Q: What does PBEsol + Landauer transport give for interstitial O at the asymmetric 70° grain boundary (10 -6 -4 1)/(8 -6 -2 -9) in hcp Ru (site ranked 71 of 137 from the most stable by a learned potential, 0.99 solute atoms per nm²) (remark: the same calculation in r2SCAN missed its lab check on pure metals' clean boundaries)?
A: The solute-induced increase in specific grain boundary resistance is 0.129 fΩ m², the area-specific resistance is 0.892 fΩ m², the mean reflection coefficient for electrons arriving from the (10 -6 -4 1) grain is 55.7 %, the mean reflection coefficient for electrons arriving from the (8 -6 -2 -9) grain is 61.0 % and the G/A (Landauer) is 0.6542 ×10¹⁵ S/m².

Task: estimate the LAK + Landauer transport result for B at the Σ19 (116)[1-10] symmetric tilt grain boundary in bcc Mo (interstitial, 1.63 solute atoms per nm²) (remark: the same calculation in r2SCAN missed its lab check on pure metals' clean boundaries; may not be converged).
Answer: solute-induced increase in specific grain boundary resistance -0.065 fΩ m², area-specific resistance 0.831 fΩ m², mean electron reflection probability 49.7 % and G/A (Landauer) 0.5984 ×10¹⁵ S/m²

Task: estimate the LAK + Landauer transport result for S at the (114)[1-10] Σ9 STGB of fcc Cu (solute in place of Cu, solute density per area 0.92 nm⁻²) (remark: the same calculation in r2SCAN missed its lab check on pure metals' clean boundaries; a lower structure may exist; may not be converged).
Answer: solute-induced increase in specific grain boundary resistance 0.117 fΩ m², area-specific resistance 0.239 fΩ m², mean electron reflection probability 21.3 % and G/A (Landauer) 0.8890 ×10¹⁵ S/m²